We ran harmonic transition-state theory on RPBE//rev-vdW-DF2 on the reaction Ti(CH3CH(CH3)O)3(NH2)* → Ti(CH3CH(CH3)O)3(NH)* + H* on N/Ti-terminated TiN(100) and found that its log10(k_f/s⁻¹) at 200 °C is -0.8, its log10(k_f/s⁻¹) at 300 °C is 1.7, its log10(k_f/s⁻¹) at 400 °C is 3.4 and its log10 k_b (s⁻¹ per site, unit coverages) at 300 °C is 7.1.